compound & symmetry & case & functional & remark & result & measured \\
\hline
W3MoS8 & Pmm2 & - & PBE+D3(BJ) & - & hole mass (harmonic mean over directions) 0.660 m_e & - \\
AlB3N4 & Imm2 & at 4.5 GPa & HSE06@PBE & - & calculated band gap 3.5 eV & - \\
Co$_3$Ag$_3$Al$_2$ & No. 69 & - & EAM (force field) & - & shear modulus (Hill average) 50.30 GPa; Young's modulus (Hill average) 135.2 GPa & - \\
NbVSi$_2$ & No. 47 & - & PBE & - & transverse speed of sound in a polycrystal 3.659 km/s; elastic Debye temperature 498.8 K & - \\
ordered In0.25Ga0.25Al0.5N & Cm & ε_biax = -2% in the (001) plane & PBEsol & - & volume 12 Å³ per atom & - \\
Al & Fm-3m & at 8 GPa & PBE & - & density of states within about 0.2 eV of the Fermi level 0.361 states/eV per atom; mean Fermi velocity 14.65 10⁵ m/s & - \\
ordered Ge$_{0.5}$Si$_{2.5}$N$_4$ & No. 82 & - & rev-vdW-DF2 & - & calculated band gap 3.8 eV & - \\
Cs2Rb2Cl3Br & P4mm & -0.8% biaxial strain in the (100) plane & PBE & - & calculated band gap 4.6 eV & - \\
PtCu$_5$ & No. 65 & -2% uniaxial strain along [001] & PBEsol & - & volume 12 Å³ per atom & - \\
CoAs & Pnma & - & PBE & - & formation energy -0.3 eV per atom & formation enthalpy -40.6 kJ/mol (298.15 K) \\
LiInCo4Se8 & F-43m & - & PBEsol & - & lowest optical phonon at the zone centre (negative if imaginary) 93.54 cm⁻¹ & - \\
InGa$_2$AlAs$_4$ & No. 6 & - & PET-OMat-S (machine-learned potential) & - & volume 25 Å³ per atom & - \\
PbSn4Te5 & I4/mmm & +3% biaxial strain in the (100) plane & rSCAN & - & energy relative to the unstrained cell 15.05 meV/atom; mean in-plane stress, positive in tension 2.310 GPa & - \\
Mo$_3$Mn$_3$Sn$_2$ & No. 6 & - & PBE & doubtful: it includes the strain energy of another functional's geometry & formation energy 0.2 eV per atom & - \\
MnFe$_5$ & No. 164 & +0.75% biaxial strain in the (0001) plane & PBEsol & - & strain normal to the (0001) plane -0.456 % & - \\
AgCd2FeTe4 & Cm & +3% biaxial strain in the (001) plane & SevenNet-l3i5 (machine-learned potential) & - & energy relative to the unstrained cell 7.097 meV/atom; mean in-plane stress, positive in tension 1.150 GPa & - \\
InAlSb2 & P-4m2 & - & PET-OMat-S (machine-learned potential) & - & volume 33 Å³ per atom & - \\
Ti$_3$Ni$_3$Ga$_2$B & No. 38 & - & PBEsol & - & formation energy -0.4 eV per atom & - \\
MnMo$_3$P$_4$ & No. 187 & at 5 GPa & PBEsol & - & volume 13 Å³ per atom & - \\
W$_2$Co$_3$Ni$_3$ & No. 47 & - & PET-OMat-S (machine-learned potential) & without LO-TO splitting & highest zone-center phonon frequency 246 cm⁻¹ & - \\
Mn2Fe5 & R-3m & +3% uniaxial strain along [0001] & PBE & doubtful & density of states within about 0.2 eV of the Fermi level 1.807 states/eV per atom; energy relative to the unstrained cell 14.54 meV/atom; uniaxial stress, positive in tension 14.50 GPa & - \\
ordered In$_{0.5}$Ga$_{0.5}$S & - & two-dimensional crystal, -2% biaxial strain in its plane & PBE & without LO-TO splitting & highest zone-center phonon frequency 334 cm⁻¹ & - \\
hcp Hf & P63/mmc & - & PBE & - & resistivity times mean free path, ρλ (in the basal plane) 15.01 10⁻¹⁶ Ω m²; resistivity times mean free path, ρλ (along c) 11.29 10⁻¹⁶ Ω m² & - \\
MgCd$_2$Se$_3$ & No. 156 & P3m1 order with 17% unlike pairs & PBE & - & volume 29 Å³ per atom & - \\